InAl3Sb2As2 in C2, Si at the Sb position, 1 of 8 replaced
functional: DFT (PBEsol)
a: 13.33 Å
cell length b: 5.978 Å
length of lattice vector c: 5.977 Å
average distance from the dopant site to its 4 nearest neighbors: 2.485 Å
lattice volume change on a per-atom basis: -1.437 %

SnSiC2 in P63mc, N substituting for C (next to 3 Si and 1 Sn), 1 in 16
functional: DFT (PBE)
a: 3.343 Å
length of lattice vector c: 11.04 Å
average distance from the dopant site to its 4 nearest neighbors: 2.108 Å
lattice volume change on a per-atom basis: 0.028 %